Computed values

CuAgAl2S2Se2 in P1, no. 1 was studied in r2SCAN meta-GGA, where its mass per unit volume equals 4.356 g/cm3, its mean distance to the closest neighbouring atom equals 2.334 Å, its a-axis length equals 5.625 Å, its unit-cell parameter b equals 5.634 Å, its lattice constant c equals 6.646 Å and its avg. NN distance at the Al site (4 neighbors) equals 2.334 Å.
V4GaSi in P4/mmm, no. 123 was studied in r2SCAN meta-GGA, where its mass per unit volume equals 6.295 g/cm3, its mean distance to the closest neighbouring atom equals 2.566 Å, its a-axis length equals 3.124 Å, its lattice constant c equals 8.152 Å and its avg. NN distance at the Si site (10 neighbors) equals 2.589 Å.